Calculated properties

Q: What does HISS give for the point defect V_Pt× in a sheet of MnPt₃O₈ (36-atom cell) (remark: not the ground state; doubtful: the run may have ended in a false, metastable or unconverged electronic or spin state)?
A: The theoretical widest gap near the Fermi level is 1.822 eV, the theoretical gap between filled and empty levels is 1.822 eV and the net spin moment of the cell is 5 μB.